Calculated properties

crystal, symmetry, case, method, computed widest gap near the Fermi level [eV], computed gap between filled and empty levels [eV]
benitoite-type BaSi4O9, -, "point defect Au_Si (6-fold site), 1 in every 8 substituted", DFT (r2SCAN), 2.504, 1.092
SrLu2O4, Cmcm, "neutral Kr interstitial, 28-atom cell", SCAN0, 4.782, 4.782
As1 B7 P4 Sb2, Cm, "point defect Va_B^{0} (site 7 of 7), 42-atom supercell", MS1, 0.586, 0.000
orthorhombic perovskite YGaO3, -, "point defect Hf_Y, 1 in every 8 substituted", hybrid DFT (HSE06), 5.335, 0.000